* hexagonal SrRh2Ga3 in P6/mmm: r²SCAN CIE 1976 lightness 71, a* (CIELAB colour) -2, CIELAB yellow-blue coordinate b* -2, C*ab 3
* rhombohedral LaY3Al4O12 in R32: r²SCAN + spin-orbit coupling spin-orbit-induced spin splitting in the valence band 0.00 meV, spin splitting of the conduction band 26 meV
* triclinic C26H28O2S4 in P-1: r²SCAN+rVV10 C45 4.9 GPa, C46 -3.4 GPa, C56 -3.4 GPa
* triclinic BaAsO3 in P1: r²SCAN shifted to the HSE06 gap index of refraction at 46° to the a-axis for a wavelength of 589 nm 1.76, refractive index at 589 nm at 38° to the c axis 1.79, real part of the refractive index at 589 nm with the electric field 47° off the b axis 1.83